crystal & symmetry & system & theory & remark & result \\
\hline
diamond cubic Si & Fd-3m & In on Si's site next to interstitial Ni, net spin 0 μB at charge +1 and 1 μB at charge 0 & DD-r²SCAN & such values missed their lab check & emission FWHM at 0 K for electron capture in charge state +1 0.10 eV \\
HfZrO4 & Pc & Ga on Hf's site next to W on Hf's site, polar orthorhombic phase, Hf and Zr in alternate (001) planes, charge -1, spin 1, about C1 symmetry, nucleus: Hf with 7 O at 2.04 to 2.26 Å, 3.53 Å from the atom with the most spin & PBEsol on HSE06 geometries & - & integrated spin magnetization in the atom's Voronoi volume 0.005 electrons \\
a single Ta adatom on Ir(110) & - & - & transition-state theory on PBEsol & the same calculation in r2SCAN+rVV10 missed its lab check on barriers; the prefactor is assumed, and may be tenfold off & adatom-surface atom exchange rate per path at 25 °C 0.0012 s⁻¹; adatom-surface atom exchange rate per path at 100 °C 1.3 s⁻¹; adatom-surface atom exchange rate per path at 250 °C 3800 s⁻¹; adatom-surface atom exchange rate per path at 400 °C 310000 s⁻¹ \\
amorphous Ga-Zn-O with Ga:Zn = 1:2 & - & Zn atom (bonded to 3 O; to 4 O without the defect; 2.47 Å from the defect) at an O vacancy (charge +2; the missing O was bonded to 4 Zn; nearest metals Zn at 2.4 Å, Zn at 2.5 Å, Zn at 2.7 Å, Zn at 2.8 Å and Zn at 3.2 Å) & HSE06 on r²SCAN geometries & such values missed their lab check; a learned potential made the glass & ⁶⁷Zn quadrupole coupling C_Q (eQV_zz/h) 49.8 MHz \\